First-principles data

1. O vacancy with 2 La substituting for 2 neighboring Hf near the a-HfO2/a-InGaZnO4 interface, 5.7 Å into the a-HfO2 from interface 1: r²SCAN (remark: one site in one model; a lower structure may be missing; not checked against measurements) passivation reaction energy (negative if exothermic) exchanging atoms with double hcp La and hcp Hf (Fermi level at mid-gap of amorphous InGaZnO4) 3.34 eV